Computed values

We ran DFT (PBEsol) on cubic RbPbI3 (Pm-3m) (on the lattice of CsPbI3) and found that its electron effective mass m* is 0.17 m0.

We ran DFT-LDA on tetragonal Ca1 Pb1 Te2 (P4/mmm) and found that its electron effective mass m* is 0.12 m0.